Mg7Fe3O10 (space group P-1) by r²SCAN+U => magnetization M 0.00 μ_B/atom
HgLiO (space group R-3m, #166) by DFT-r2SCAN => magnetization M 0.00 μ_B/atom
Cu2MgSiS4 (space group Pmn21) by DFT-r2SCAN => magnetization M 0.00 μ_B/atom
AgBaPrSe₃ (space group Cmcm, #63) by DFT-PBE (remark: 4f moments left out) => magnetization M 0.00 μ_B/atom